Computed values

crystal & symmetry & case & functional & remark & result \\
\hline
4H-CSi & - & pair made of a vacant C site and a vacant C site, on a hexagonal C lattice site and a quasi-cubic C lattice site, respectively, total spin moment 0 μB in the +2 charge state and 1 μB in the +1 charge state & r²SCAN + one-dimensional multiphonon theory with HSE06 coupling & from an extrapolated curve; other routes probably dominate; such values missed their lab check badly, and real capture can be far faster & direct MPE electron capture cross section at 300 K (initial charge +2) 3e-20 cm² \\
gas-phase reaction CoH(CO)4 → Co(CO)4 + H & - & - & PBE0-D3(BJ) & - & R(Co-H_LG) in the reactant, LG = leaving group 1.468 angstrom; total Wiberg-Mayer bond index to the leaving ligand 0.52; k$_{rel}$ (relaxed force constant) of the bond undergoing dissociation 253 N/m; net charge on the dissociating ligand in the undissociated reactant from Bader analysis -0.09 e; electronic dissociation energy to unrelaxed fragments 267 kJ mol⁻¹ \\
F–Si(100)(2×1) with one Si–F bond per dimer atom & - & N atom (bonded to 2 H and N; donating an H bond to F) of intact adsorbed N2H4, θ = 0.85 nm⁻² & r²SCAN ΔSCF on r²SCAN+rVV10 geometries & - & N 1s core ionization energy (relative to the vacuum level of the surface with no adsorbate, calibrated using one experimental peak) 406.40 eV \\
AsIn & - & - & PBEsol (partly with r²SCAN force constants) & the host's gap nearly or wholly closes in this functional & highest phonon frequency ν$_{max}$ 7.01 THz; orientation-averaged slow shear wave velocity 2.04 km/s; angle-averaged fast transverse acoustic (FTA) wave speed 2.38 km/s; directionally averaged longitudinal sound velocity 4.09 km/s \\
pristine W(110) & - & reaction [CH2O]* + Mo(cht)(CO)3 → [CH2O]Mo(cht)(CO)2* + CO (Mo(cht)(CO)3 = tricarbonyl(cycloheptatriene)molybdenum) at a full inhibitor layer of trimethoxy(propyl)silane (bound by Si(nPr)(OMe)3 → SiC5H13O2* + CH2O* + ½ H2; 2.0 per nm²), 10 Pa gas pressure, 1.48 nm² cell & transition-state theory on r²SCAN+rVV10 & not checked against measurements; from a constrained structure, not a true saddle; the constraint may raise the top; the separated products may be too high; with estimated vibrations & log10 of the net turnover frequency in s⁻¹ at 150 °C, neglecting competing reactions -20.8; log10 of the net turnover frequency in s⁻¹ at 250 °C, neglecting competing reactions -17.7; log10 of the net turnover frequency in s⁻¹ at 350 °C, neglecting competing reactions -15.6 \\
β-Si3N4 & P63/m & N on Si's site, charge +2, spin 1/2, about Cs symmetry, nucleus: N with 3 N at 1.33 to 1.35 Å, part of the defect, 2.58 Å from the atom with the most spin & DD-PBE0 on HSE06 geometries & - & isotropic part of the nitrogen-14 hyperfine tensor -0.16 MHz; axial part b of the ¹⁴N hyperfine interaction (A∥ = a$_{iso}$ + 2b) 0.21 MHz; ¹⁴N quadrupole coupling constant e²qQ/h -0.58 MHz; spin density integrated over the atom's Voronoi cell -0.001 electrons \\
clean TiN (100) facet & - & reaction [C4H10O3Si]H* + MoO2Cl2 → [C4H10O3Si]MoOCl2(OH)* at a full inhibitor layer of butyltrihydroxysilane (bound by Si(nBu)(OH)3 → SiC4H11O3* + ½ H2; 5.6 per nm²), less one molecule per cell,, 1.78 nm² of surface per supercell & optB88-vdW//r²SCAN+rVV10 & not checked against measurements & adsorbed-product state energy with respect to the isolated reactants -1.50 eV \\
HCHO adsorbed on Mo(110) & - & - & r²SCAN+rVV10//rev-vdW-DF2 & the same calculation in rev-vdW-DF2 missed its lab check on binding energies & harmonic Gibbs free energy of adsorption at 10 Pa and 200 °C -1.41 eV; harmonic Gibbs free energy of adsorption at 10 Pa and 300 °C -1.14 eV; harmonic Gibbs free energy of adsorption at 10 Pa and 400 °C -0.89 eV \\
HfZrO4 & Cmmm & interstitial Ti & r²SCAN with HSE06 band edges & a lower state may be missing; less sure for a partly filled d or f shell; a charge may not be stable; the host's gap may be too narrow & trap level E$_t$ − E$_v$ (+/0) 4.70 eV; trap depth E$_c$ − E$_t$ (+/0) 0.60 eV; trap level E$_t$ − E$_v$ (0/-) 4.71 eV; trap depth E$_c$ − E$_t$ (0/-) 0.59 eV \\
Bi$_2$Pd$_2$Sr & P2$_1$/m & r2SCAN cell and atomic positions, with c > a > b & r²SCAN + SOC + Boltzmann transport with a constant relaxation time & the same calculation in r2SCAN missed its lab check on Hall coefficients for a constant mean free path; without dispersion, so weakly bound layers or chains may lie too far apart; a component's sign depends on the scattering that is assumed; so anisotropic that a polycrystal's value can lie far from the mean & orientation-averaged normal Hall coefficient at 295 K (low field, negative for n-type conduction) 5.31 ×10⁻¹⁰ m³/C \\
Al(CH$_3$)I on the Al-terminated (110) surface of Al$_3$Ta & - & - & rev-vdW-DF2 & - & total net Bader charge summed over the adsorbate atoms -0.28 e; work function shift on adsorption at 1 adsorbate per 1.4 nm² 0.14 eV; highest adsorbate normal-mode frequency (harmonic approximation) 3005 cm-1 \\
reaction CoOF(g) + e⁻ → CoO⁺(g) + F(g) + 2e⁻ & - & - & r²SCAN-D4//ωB97X-D3(BJ) & not checked against measurements & E$_{th}$ (thermochemical, 0 K) 13.86 eV \\